## AuAlSe2, free-standing 2D crystal, +0.75% in-plane biaxial strain
PBE results
mean nearest-neighbour distance: 2.451 angstrom
thickness between the outermost atoms: 3.235 angstrom
shortest Au nearest-neighbour distance: 2.570 angstrom
maximum first-shell bond length around gold: 2.668 angstrom

## HfGeO4 [R-3m], constrained to the HfZrO4 lattice
r²SCAN results
mean nearest-neighbour distance: 2.160 angstrom
average nearest-neighbor distance at the 8-coordinate Ge site: 2.163 angstrom

## YGa5N6 [P-3m1], constrained to the YSc5N6 lattice
r²SCAN results
mean nearest-neighbour distance: 2.274 angstrom
average nearest-neighbor distance at the 6-coordinate Ga site: 2.266 angstrom

## Na4PbO4 [P-1], constrained to the Na4SnO4 lattice
PBEsol results
mean nearest-neighbour distance: 2.167 angstrom
average nearest-neighbor distance at the 4-coordinate Pb site: 2.071 angstrom

## WZrSe4 [P-6m2], constrained to the WMoSe4 lattice
PBE+D3(BJ) results
mean nearest-neighbour distance: 2.583 angstrom
average nearest-neighbor distance at the 6-coordinate Zr site: 2.634 angstrom

## CuF2, free-standing 2D crystal
PBEsol results
mean nearest-neighbour distance: 1.906 angstrom
thickness between the outermost atoms: 1.884 angstrom
a-axis lattice constant: 3.395 angstrom
b lattice parameter: 5.206 angstrom
average nearest-neighbor distance at the 4-coordinate Cu site: 1.910 angstrom

## LaRu2As2 [I4/mmm], constrained to the LaRu2Si2 lattice
PBE results
mean nearest-neighbour distance: 2.603 angstrom
average nearest-neighbor distance at the 4-coordinate As site: 2.437 angstrom

## WTi3C4 [R-3m], (0001)-plane biaxial strain: +2%, cell clamped out of plane
PBEsol results
mean nearest-neighbour distance: 2.175 angstrom
shortest C nearest-neighbour distance: 2.171 angstrom
maximum first-shell bond length around carbon: 2.194 angstrom

## WSb2 [C2/m], constrained to the NbSb2 lattice
r²SCAN results
mean nearest-neighbour distance: 2.834 angstrom
average nearest-neighbor distance at the 9-coordinate W site: 2.934 angstrom

## InS, sheet, -1.5% biaxial strain in its plane
PBEsol results
mean nearest-neighbour distance: 2.504 angstrom
thickness between the outermost atoms: 5.221 angstrom
shortest In nearest-neighbour distance: 2.504 angstrom
maximum first-shell bond length around indium: 2.774 angstrom

## γ-CuTi-type TiAg, +1.5% axial strain along [100] at fixed cross-section
PBEsol results
mean nearest-neighbour distance: 2.824 angstrom
shortest Ti nearest-neighbour distance: 2.775 angstrom
maximum first-shell bond length around titanium: 2.916 angstrom

## ZrTiSe4, free-standing 2D crystal, -0.8% in-plane biaxial strain
PBE results
mean nearest-neighbour distance: 2.601 angstrom
thickness between the outermost atoms: 3.207 angstrom
shortest Zr nearest-neighbour distance: 2.677 angstrom
maximum first-shell bond length around zirconium: 2.678 angstrom